Simulation summary

Task: estimate the r2SCAN on HSE06 geometries result for a complex of a Ga-on-Zr substitution and a N-on-O substitution (Ga_Zr–N_O) in monoclinic zirconium(IV) oxide (space group #14) (charge +3, spin 1/2, on the O site with 3 Zr at a mean 2.09 Å, about C1 symmetry, nucleus: O with 1 Ga at 1.91 Å and 3 Zr at 2.21 to 2.29 Å, 2.72 Å from the atom with the most spin) (remark: in a test radical the isotropic part was over 25% off the all-electron value).
Answer: ¹⁷O A_iso -2.83 MHz and anisotropic ¹⁷O hyperfine coupling constant b (A∥ = a + 2b) -2.62 MHz

Q: What does HSE06 + one-dimensional multiphonon theory give for a Hg-on-Mg substitution (Hg_Mg) in rock-salt magnesium monoxide (net spin 0 μB at charge 0 and 1 μB at charge -1) (remark: near or past the s-wave limit, so it only shows fast capture; such values missed their lab check badly, and real capture can be far faster)?
A: The direct non-radiative multiphonon capture cross-section for electrons at 300 K, defect initially in charge state 0 is 1.6e-13 cm², the direct non-radiative multiphonon capture cross-section for electrons at 150 K, defect initially in charge state 0 is 2.4e-13 cm², the direct non-radiative multiphonon capture cross-section for electrons at 450 K, defect initially in charge state 0 is 1.3e-13 cm², the Cn (300 K, direct multiphonon capture, defect charge q = 0 before capture) is 3.2e-06 cm³/s and the local Arrhenius activation energy of the electron-capture cross-section σn at about 300 K, trap charge 0 before capture is -0.02 eV.

Q: What does DD-PBE0 on r2SCAN geometries give for an extra Au atom in amorphous SiO2 (mean over cells' lowest sites) (remark: not checked against measurements; a learned potential made the glass)?
A: The trap level Et − Ev (+2/+1) is 1.73 eV, the trap level Et − Ev (+1/0) is 5.94 eV and the acceptor ionization energy (0/-1) is 7.43 eV.

Task: estimate the HSE06 result for a Pt-on-Sc substitution (Pt_Sc) in bixbyite scandium sesquioxide (on the 24d site with 6 O neighbours at a mean 2.12 Å).
Answer: closest platinum–oxygen distance, charge state 0 2.01 Å, Pt displacement from the ideal lattice site, charge state 0 0.10 Å, closest platinum–oxygen distance, charge state -1 1.99 Å, Pt displacement from the ideal lattice site, charge state -1 0.24 Å, closest platinum–oxygen distance, charge state -3 1.99 Å and Pt displacement from the ideal lattice site, charge state -3 1.21 Å

Q: What does r2SCAN+rVV10 give for a loss peak (mostly the O-H stretch of hydrogen-bonded OH bonded to two Hf) in the infrared difference spectrum (after less before, reacting groups only, field normal to the surface, 20 cm-1 line width) of the step O-H* + MoO2Cl2 → O-MoO2Cl* + HCl on amorphous HfO2 with 6.7 OH per nm² (1.2 nm² cell) (remark: such values missed their lab check in r2SCAN+rVV10; one small patch, and a learned potential made the glass; the product may have lower forms)?
A: The ω_harm is 3528 cm⁻¹.

Q: What does r2SCAN ΔSCF on r2SCAN+rVV10 geometries give for a Cl atom (bonded to 3 Cu of the surface; one of 2 alike) of the adsorbed product of the step WCl4* → WCl3* + Cl* (earlier: WCl5 dissociates at its bond to Cl) on bare Cu(111) (coverage 1.14 per nm²) (remark: its lab check passed, but had no case like this; the product may have lower forms)?
A: The Cl 2p3/2 BE (vs. EF, one-point calibration to experiment) is 198.26 eV.

Q: What does r2SCAN+rVV10 give for the band of the Si-O stretch of OH bonded to Si (mixed with the motion of the slab's own bonds; the highest in wavenumber of 3 such; one mode per cell) at the reacting site after the step O-H* + SiPh(OMe)3 → O-SiPh(OMe)2* + MeOH on α-cristobalite SiO2(101) with 4.9 single silanols per nm² (1.6 nm² cell) (remark: the product may have lower forms)?
A: The mean bond distance of the stretching bonds is 1.607 Å, the Cartesian interatomic force constant along the bond is 29.6 eV/Å² and the portion of the band attributable to the stated motion is 67 %.

Task: estimate the r2SCAN+rVV10 result for the reaction N-SiH2Me* + NH3 → N-SiHMe(NH2)* + H2 (co-reactant's ligand exchange; following N-H* + SiH3Me → N-SiH2Me* + H2; the grafted Si is bonded to one NH of the surface) on β-Si3N4(0001) terminated with 6.0 NH2 and 6.0 NH groups per nm² (1.50 nm² cell) (remark: charges from the smooth valence density).
Answer: net Bader charge of the reacting Si at the TS 2.88 e

Q: What does G0W0@ωB97X-D3(BJ)//ωB97X-D3(BJ) give for gaseous MgH(OMe) (name: hydrido(methoxo)magnesium)?
A: The binding energy of occupied level 1 counted down from the HOMO, degenerate levels counted once is 9.9 eV.

Task: estimate the LAK ΔSCF on r2SCAN geometries result for an O atom (neighbours Ga at 1.86 Å (which has 4 O), In at 2.10 Å (5 O), In at 2.14 Å (6 O)) in amorphous indium-gallium oxide (2:1 In:Ga) (defect-free, quenched sample 8) (remark: not checked against measurements; a learned potential made the glass).
Answer: O 1s core-level shift (CLS) from the mean O binding energy in the pristine film -0.12 eV

Q: What does rev-vdW-DF2 give for the reaction MoH2Cp2(g) + Si2H6(g) → MoSi2(s) + 2 CpH(g) + 3 H2(g) (remark: this method missed its lab check, putting depositions too far uphill)?
A: The reaction energy without zero-point or thermal corrections is -1.71 eV, the Gibbs reaction energy at 200 °C, all gases at 1 bar each is -3.46 eV, the Gibbs reaction energy at 300 °C, all gases at 1 bar each is -3.81 eV and the Gibbs reaction energy at 400 °C, all gases at 1 bar each is -4.16 eV.

Task: estimate the PBEsol on HSE06 geometries result for Mg on Si's site next to vanadium (V, which isn't a vacancy) on Si's site in 4H-SiC (space group P63mc) (4H polytype, charge +1, spin 1, on the hexagonal site of Si and the quasi-cubic site of Si, about Cs symmetry, nucleus: Si with 4 C at 1.84 to 1.88 Å, 1.84 Å from the atom with the most spin, mean of 2 alike) (remark: the isotropic part lacks core polarization).
Answer: Fermi-contact hyperfine coupling a for silicon-29 8.70 MHz and axial spin-dipolar term b of the ²⁹Si A-tensor (A∥ = a_iso + 2b) 0.25 MHz

Task: estimate the r2SCAN result for a Co-on-C substitution (Co_C) in hafnium(IV) carbide (space group #225).
Answer: Bader charge on Co -0.97 e, atomic magnetic moment of cobalt 1.53 μ_B, relaxation volume 10.6 Å3 and minimum Co-Hf distance 2.50 Å

Task: estimate the r2SCAN with HSE06 band edges result for an Y-on-Zn substitution (Y_Zn) in ordered Mg0.25Zn0.75Se (space group #215) (an ordered alloy, in the growth that favours it most, with chemical potentials relative to the elements of -2.95 eV for Y and 0 eV for Zn) (remark: not checked against measurements).
Answer: ΔEf(q = +1) with the Fermi energy at the VBM -0.46 eV, ΔEf(q = -1) with the Fermi energy at the VBM 5.26 eV and defect formation enthalpy with the Fermi energy at midgap 0.86 eV

Q: What does HSE06 give for an interstitial H atom close to the interface of HfO2/SiO2 with Si0.75Ge0.25(001) pseudomorphically strained to Si (0.6 Å into the Si0.75Ge0.25 from interface 1, the upper (001) face of Si0.75Ge0.25 against SiO2, bonded to 2 Si at charge +1, bonded to 1 Si at charge -1) (remark: one site in one model; a metastable level; this method missed its lab check; includes rebonding)?
A: The vertical trap level above EV of Si0.75Ge0.25, charge state 0 → +1 is 0.24 eV, the energy gained by relaxing the defect in charge state +1 from the geometry of charge state 0 is 0.49 eV and the mass-weighted structural difference between the equilibrium geometries in charge states +1 and 0 is 3.1 amu^½ Å.

Q: What does optB88-vdW//rev-vdW-DF2 give for the reaction N2H4* → NH2NH* + H* on Rh(111) precovered with 1.9 (EtCp) per nm² (1.57 nm² cell) (remark: the same calculation in rev-vdW-DF2 missed its lab check on clean surfaces' barriers; the clean surface's cell may differ in width)?
A: The ΔEa,app (covered − clean), with gas-phase reference states is 0.39 eV.